formula; case; method; remark; anisotropic hyperfine constant b of ⁹³Nb (A∥ = a + 2b) [MHz]
monoclinic HfO2; Nb substitutional on Hf neighboring a Si substitutional on Hf, charge 0, spin 1/2, about C1 symmetry, nucleus: Nb with 7 O at 2.01 to 2.27 Å, part of the defect and with the most spin; PBEsol on HSE06 geometries; "transition-metal guests' couplings missed their lab check; the orbital term is left out, and may be large"; -91.6
monoclinic ZrO2; Nb substitutional on Zr neighboring a Sr substitutional on Zr, charge -2, spin 1/2, about C1 symmetry, nucleus: Nb with 7 O at 1.94 to 2.29 Å, part of the defect and with the most spin; DD-PBE0 on HSE06 geometries; "transition-metal guests' couplings missed their lab check; the orbital term is left out, and may be large"; -98.8